DFT results

compound, space group, functional, result
Cs₃RbAu₄, Pm-3m, PBE, density 5.30 g/cm³; energy above competing phases 12 meV/atom; cohesive energy 2.18 eV/atom
LiNdTiO₄, P4/nmm, HSE06, density 5.25 g/cm³; energy above competing phases 19 meV/atom
SnB6O4N4, C2, r²SCAN, density 3.15 g/cm³; cohesive energy 6.44 eV/atom
Cs₃NiO₂(O₂)₂, P-1, r²SCAN+U, density 3.98 g/cm³; energy above competing phases 17 meV/atom
BaBeAsH, P3m1, r²SCAN, density 4.98 g/cm³; cohesive energy 3.59 eV/atom
Cs₂Si₂S₅, I-42m, r²SCAN+rVV10, density 2.92 g/cm³; energy above competing phases 30 meV/atom; cohesive energy 4.13 eV/atom
MgV2Se4, I41/amd, r²SCAN, density 4.68 g/cm³; energy above competing phases 62 meV/atom; cohesive energy 4.10 eV/atom
Fr₂Rb₂OBr₂, I4/mmm, r²SCAN+rVV10, density 4.87 g/cm³; energy above competing phases 8 meV/atom
NaCu₂SbS₄, I-42m, r²SCAN, density 3.84 g/cm³; energy above competing phases 63 meV/atom; cohesive energy 3.39 eV/atom
Y₂Os₃Al, P6₃/mmc, r²SCAN, density 11.88 g/cm³; cohesive energy 6.44 eV/atom; states at Fermi level 0.84 per eV per atom
LiCaAs, P-62m, r²SCAN, density 3.23 g/cm³; energy above competing phases 6 meV/atom; cohesive energy 3.40 eV/atom
ScHfBr₄F₂, P-1, r²SCAN+rVV10, density 4.91 g/cm³; energy above competing phases 25 meV/atom; cohesive energy 4.82 eV/atom